{"formula": "4H-SiC, doped with 10^20 cm⁻³ Al, grown at 2175 °C with anion share 1", "xc": "HSE06 defect energies in mass action", "log₁₀(p/cm⁻³)": 18.92, "common logarithm of the compensating charge per cubic centimetre": 16.73, "dopant chemical potential relative to saturation [eV]": -0.253}